Relaxed structures from a DFT study of Rh on In's site in InAlP2 (P-4m2)

They can include metastable forms and reference structures, such as a clean host or a free molecule. Learned potentials proposed many of the starting structures, and made any amorphous part.

A periodic cell (Al12In11P24Rh, charge +1, net moment 1 μB), relaxed in DD-RSH-CAM:
48
Lattice="-4.0164 -8.0328 -5.6938 4.0164 -8.0328 5.6938 -8.0328 4.0164 5.6938" pbc="T T T"
Al -6.051 -6.067 -2.848
P -2.01 -12.018 -1.563
P -6.084 -4.042 -1.571
P -2.054 -4.05 -1.561
P -6.026 -8.033 -1.53
P -2.018 -8.036 -1.51
In -4.012 -12.04 0.002
In -4.032 -8.052 0.045
In -8.129 -4.031 -0.005
In -4.065 -4.027 0.002
P -0.009 -14.27 1.472
P -8.037 -6.028 1.546
P -8.042 -2.013 1.525
P -4.023 -2.011 1.542
P -0.001 -1.783 1.451
P -4.029 -10.072 1.602
P 0.025 -10.08 1.571
P -4 -6.025 1.563
P 0.041 -5.987 1.565
Al -10.029 -5.973 2.838
Al -6.017 -6.02 2.839
Al -1.979 -6.016 2.845
Al -10.033 -2.058 2.839
Al -6.038 -2.016 2.833
Al -2.019 -1.955 2.828
Al -1.996 -10.052 2.856
Al -6.075 -10.034 2.854
P -6 -8.031 4.133
P -1.918 -8.031 4.134
P -6.028 -4.017 4.129
P -1.965 -3.985 4.094
P -6.039 -0.005 4.124
P -6.272 -12.06 4.208
P 2.232 -8.036 4.204
In -3.993 -4.004 5.639
In -8.01 -8.099 5.674
In -3.967 -8.04 5.664
In 0.096 -8.023 5.718
Rh 4.003 -8.024 5.69
In -8.015 -4.017 5.709
In -4.037 0.009 5.683
In -8.044 0.067 5.668
P -4.02 -6.016 7.192
P -4.012 -2.01 7.209
P -0.027 -6.002 7.263
Al -5.974 -6.059 8.54
Al -2.07 -6.039 8.533
Al -5.965 -1.98 8.544

A periodic cell (Al12In11P24Rh, charge -4), relaxed in DD-RSH-CAM:
48
Lattice="-4.0164 -8.0328 -5.6938 4.0164 -8.0328 5.6938 -8.0328 4.0164 5.6938" pbc="T T T"
Al -2.115 -10.046 -2.89
Al -5.915 -5.981 -2.914
Al -2.11 -5.975 -2.903
P -1.97 -12.07 -1.572
P -6.021 -8.005 -1.576
P -2.006 -8.006 -1.592
P -1.963 -3.958 -1.567
P -6.037 -3.988 -1.544
In -8.19 -3.994 -0.107
In -3.98 -12.07 -0.016
In -4.005 -8.035 -0.03
In -0.029 -8.015 0.002
In -3.991 -3.968 -0.033
In -0.015 -12.175 0.09
In -0.012 -3.843 0.092
P 0.007 -14.264 1.453
P -4.019 -10.039 1.541
P 0.009 -10.029 1.541
P -8.079 -5.989 1.532
P -4.037 -6.006 1.535
P -0.015 -5.993 1.535
P -8.066 -2.016 1.544
P 0.011 -1.749 1.453
P -3.993 -1.966 1.551
Al -1.996 -10.024 2.84
Al -6.069 -6.034 2.829
Al -2.012 -6.036 2.842
Al -6.033 -1.968 2.819
Al -1.899 -1.987 2.78
Al -6.041 -10.143 2.893
Al 1.997 -9.905 2.924
Al 1.982 -6.122 2.915
P -6.068 -8.051 4.124
P -6.033 -4.002 4.121
P -2.01 -4.014 4.127
P -6.053 0.035 4.136
P -6.261 -12.062 4.209
P -2.009 -8.026 4.164
P 2.276 -8.008 4.26
In 0.167 -8.009 5.597
Rh -7.991 -12.026 5.687
In -4.048 -8.019 5.694
In -4.008 -4.02 5.704
In -4.021 0.01 5.681
P 0.038 -6.043 7.239
P -4.041 -2.003 7.248
P -4.029 -6.017 7.266
Al -1.98 -5.93 8.567

A periodic cell (Al12In11P24Rh, net moment 2 μB), relaxed in DD-RSH-CAM:
48
Lattice="-4.0164 -8.0328 -5.6938 4.0164 -8.0328 5.6938 -8.0328 4.0164 5.6938" pbc="T T T"
Al -6.034 -6.067 -2.87
P -2.017 -12.036 -1.585
P -6.026 -4.044 -1.583
P -2.03 -4.03 -1.586
P -6.038 -8.034 -1.533
P -1.999 -8.031 -1.525
In -4.006 -12.048 -0.003
In -4.022 -8.045 0.019
In 0.014 -8.033 0.023
In -8.072 -4.025 -0.041
In -4.025 -4.017 -0.007
In -0.015 -3.92 -0.021
Rh -0.01 0 0.011
P -0.007 -14.279 1.479
P 0.012 -10.093 1.548
P -8.029 -6.011 1.548
P 0.024 -5.97 1.547
P -8.031 -2.024 1.535
P -4.026 -2.003 1.543
P -0.001 -1.782 1.476
P -4.026 -10.057 1.573
P -4.015 -6.023 1.554
Al -2.002 -10.052 2.844
Al -10.038 -5.98 2.83
Al -1.994 -6.018 2.837
Al -10.041 -2.05 2.824
Al -6.033 -2.007 2.843
Al -2.01 -1.964 2.823
Al -6.041 -10.075 2.878
Al -6.025 -6.027 2.851
P -6.019 -8.044 4.136
P -1.982 -8.031 4.128
P -6.025 -4.014 4.14
P -1.982 -3.993 4.105
P -6.034 0.009 4.131
P -6.165 -12.057 4.233
P 2.136 -8.034 4.225
In -8.035 -8.127 5.677
In -4 -8.035 5.688
In 0.048 -8.027 5.679
In -3.996 -4.009 5.674
In -4.036 0.002 5.705
P -4.014 -6.019 7.233
P -0.021 -6.022 7.245
P -4.01 -2.014 7.245
Al -6.005 -6.007 8.554
Al -2.029 -5.995 8.56
Al -6 -2.029 8.56

A periodic cell (Al12In11P24Rh, charge -2), relaxed in DD-RSH-CAM:
48
Lattice="-4.0164 -8.0328 -5.6938 4.0164 -8.0328 5.6938 -8.0328 4.0164 5.6938" pbc="T T T"
P -3.877 -6.309 -4.21
Al -2.101 -9.999 -2.862
Al -5.898 -6.093 -2.905
P -1.969 -12.076 -1.584
P -6.014 -4.068 -1.575
P -6.038 -8.042 -1.516
P -1.973 -8.012 -1.533
P -1.985 -3.994 -1.529
In -8.133 -3.974 -0.083
In -3.951 -12.094 0.006
In -8.065 -7.986 0.021
In -3.995 -8.027 -0.004
In 0.01 -8.035 0.05
Rh -11.999 -4.071 0.022
In -4.015 -4.004 0.005
In -0.023 -3.839 0.099
P 0.012 -10.125 1.505
P -3.965 -10.047 1.527
P -8.081 -5.958 1.556
P -4.012 -6.021 1.571
P 0.049 -5.985 1.579
P -8.019 -2 1.55
P -4.022 -1.999 1.584
P -0.114 -1.748 1.56
Al -1.966 -10.078 2.841
Al -5.976 -10.041 2.826
Al -6.053 -5.995 2.844
Al 1.992 -10.019 2.867
Al -1.975 -6.056 2.86
Al -10.032 -1.985 2.855
Al -6.035 -1.952 2.865
Al -2.01 -2.037 2.894
P -6.016 -8.017 4.118
P -6.028 -3.984 4.15
P -6.199 -11.921 4.187
P -1.953 -8.066 4.153
P 2.227 -8.133 4.23
P -1.989 -4.062 4.177
P -6.066 0.076 4.161
In -8 -8.223 5.725
In 0.15 -8.053 5.66
In -3.991 -8.022 5.681
In -4.009 -4.013 5.715
P -4.001 -1.986 7.244
P 0.038 -6.054 7.276
P -4.017 -6.026 7.253
Al -2.016 -5.901 8.584
Al -5.971 -2.121 8.614

A periodic cell (Al12In11P24Rh, charge -2, net moment 2 μB), relaxed in DD-RSH-CAM:
48
Lattice="-4.0164 -8.0328 -5.6938 4.0164 -8.0328 5.6938 -8.0328 4.0164 5.6938" pbc="T T T"
Al -5.945 -6.034 -2.876
Al -2.067 -6.009 -2.871
Al -2.07 -10.039 -2.844
P -1.969 -12.066 -1.552
P -6.025 -8.026 -1.531
P -1.989 -8.017 -1.549
P -6.026 -4.025 -1.548
P -1.991 -4 -1.54
In -8.128 -4.003 -0.063
In -3.974 -12.068 0.011
In -8.052 -8.005 0.002
In -3.998 -8.028 -0.001
In 0.003 -8.036 0.028
Rh -11.923 -4.094 0.021
In -4.008 -3.995 0.007
In 0.024 -12.166 0.061
In -0.006 -3.905 0.078
P 0.009 -14.256 1.476
P -3.976 -10.033 1.549
P -8.053 -2.013 1.548
P 0.033 -10.068 1.562
P -8.063 -5.991 1.559
P -4.014 -6.018 1.569
P 0.03 -6.008 1.571
P -4.004 -1.996 1.58
P -0.032 -1.858 1.567
Al -6.005 -10.072 2.835
Al -6.039 -1.98 2.842
Al -1.971 -10.044 2.859
Al 2.031 -9.974 2.911
Al 2.042 -6.096 2.908
Al -6.044 -6.022 2.851
Al -1.985 -6.037 2.86
Al -1.968 -2.015 2.87
P -6.143 -12.017 4.125
P -6.021 -8.043 4.13
P -6.024 -4.001 4.139
P -6.055 0.033 4.141
P -1.96 -8.037 4.164
P -1.998 -4.036 4.167
P 2.24 -8.034 4.255
In -4.002 -8.031 5.689
In 0.147 -8.039 5.66
In -4.011 -4.022 5.711
P -4.012 -1.994 7.234
P -4.013 -6.032 7.254
P 0.034 -6.045 7.257
Al -1.991 -5.962 8.548

A periodic cell (Al12In11P24Rh, charge -1, net moment 3 μB), relaxed in DD-RSH-CAM:
48
Lattice="-4.0164 -8.0328 -5.6938 4.0164 -8.0328 5.6938 -8.0328 4.0164 5.6938" pbc="T T T"
Rh -4.018 -8.033 -5.687
Al -2.044 -10.038 -2.882
Al -5.993 -6.029 -2.884
Al -2.049 -6.029 -2.883
P -1.999 -12.047 -1.569
P -6.027 -8.033 -1.568
P -2.008 -8.034 -1.568
P -6.037 -4.025 -1.562
P -2.005 -4.019 -1.569
In -3.998 -12.057 -0.001
In -0.001 -12.1 0.021
In -4.018 -8.044 -0.007
In -0.008 -8.034 0.003
In -8.094 -4.02 -0.042
In -4.015 -4.01 -0.014
In -0.006 -3.963 0.019
P -0.005 -14.178 1.468
P -8.037 -6.017 1.545
P -4.015 -6.026 1.546
P -8.042 -2.021 1.545
P -4.014 -2.004 1.548
P -0.001 -1.886 1.469
P 0.009 -10.052 1.555
P -4.024 -10.047 1.563
P 0.013 -6.013 1.552
Al -2.002 -10.044 2.846
Al -6.028 -6.029 2.843
Al -1.997 -6.028 2.845
Al -6.029 -2.005 2.836
Al -1.972 -2 2.809
Al -6.037 -10.078 2.882
Al 2.017 -10.004 2.88
Al 2.021 -6.059 2.878
P -6.028 -8.036 4.138
P -1.99 -8.033 4.145
P -6.027 -4.015 4.137
P -1.995 -4.01 4.128
P -6.036 0.001 4.133
P -6.164 -12.052 4.213
P 2.141 -8.03 4.216
In -4.011 -8.034 5.695
In 0.067 -8.027 5.672
In -4.006 -4.015 5.692
In -4.02 0.003 5.686
P -4.017 -6.024 7.248
P -4.014 -2.005 7.245
P -0.007 -6.029 7.254
Al -2.018 -5.99 8.569

A periodic cell (Al12In11P24Rh, charge -1, net moment 3 μB), relaxed in HSE06:
48
Lattice="-4.0164 -8.0328 -5.6938 4.0164 -8.0328 5.6938 -8.0328 4.0164 5.6938" pbc="T T T"
Al -2.044 -10.037 -2.883
Al -5.993 -6.029 -2.885
Al -2.049 -6.028 -2.884
P -1.999 -12.046 -1.563
P -6.027 -8.033 -1.562
P -2.008 -8.034 -1.562
P -6.037 -4.024 -1.556
P -2.005 -4.018 -1.563
In -3.999 -12.057 -0.002
In -0.002 -12.101 0.02
In -4.019 -8.044 -0.008
In -0.009 -8.034 0.001
In -8.095 -4.021 -0.043
In -4.016 -4.01 -0.015
In -0.007 -3.963 0.018
Rh -0.003 -0.001 0.005
P -0.005 -14.179 1.464
P -8.036 -6.017 1.541
P -4.014 -6.027 1.542
P 0.014 -6.013 1.548
P -8.041 -2.022 1.541
P -4.013 -2.005 1.544
P 0 -1.887 1.465
P 0.01 -10.052 1.551
P -4.023 -10.048 1.559
Al -2.002 -10.043 2.846
Al -6.028 -6.028 2.843
Al -1.997 -6.028 2.844
Al -6.029 -2.004 2.836
Al -1.972 -1.999 2.809
Al -6.037 -10.078 2.881
Al 2.017 -10.004 2.879
Al 2.021 -6.058 2.878
P -6.028 -8.035 4.143
P -6.027 -4.015 4.142
P -1.995 -4.01 4.134
P -6.036 0.002 4.139
P -6.163 -12.052 4.219
P -1.99 -8.033 4.15
P 2.141 -8.03 4.221
In -4.013 -8.035 5.694
In 0.066 -8.027 5.671
In -4.007 -4.015 5.691
In -4.021 0.002 5.685
P -4.016 -6.025 7.244
P -0.006 -6.029 7.25
P -4.013 -2.005 7.241
Al -2.017 -5.989 8.569
